Calculations on Ba2 Cr1 O4 [Pnma] with r2SCAN+U yield a density of states effective mass for electrons of 0.78 mₑ, an effective DOS Nc (T = 300 K) of 1.7e+19 cm⁻³, an energy difference from the first conduction band to the next with the same spin of 0.23 eV, an E_CBM(opposite spin) − E_CBM of 0.19 eV, an effective hole mass of 9.6 mₑ and a mh* (DOS) of 6.2 mₑ.